Simulation summary

r2SCAN meta-GGA run on W impurity at the (10-11) symmetric tilt boundary with [1-210] tilt axis in hexagonal close-packed Ru, Ru substitutional site, 2.3 Å off the boundary plane, 1 solute/0.66 nm² (remark: this method missed its lab check) finished: E_seg relative to a substitutional site in bulk Ru (negative if bound) = -0.05 eV